ZrTe2(0001)/TaGe2(10-10) interface by r2SCAN+rVV10 → work per unit area to separate the interface into two free surfaces 1.06 J m-2, d_min (film–substrate) 2.75 Å, contact potential 0.957 eV
AlEr3C (#221), (210) facet by r²SCAN → E_vac − E_F 3.08 eV
CaMg2Sb2(0001)/SiGe(110) interface by r2SCAN+rVV10 → work per unit area to separate the interface into two free surfaces 0.991 J m-2, d_min (film–substrate) 2.57 Å, potential step due to the interface dipole -1.88 eV
Li(110)/bcc W(111) interface, lattice match 4 by r2SCAN+rVV10 → work per unit area to separate the interface into two free surfaces 2.51 J m-2, d_min (film–substrate) 2.69 Å, contact potential -1.03 eV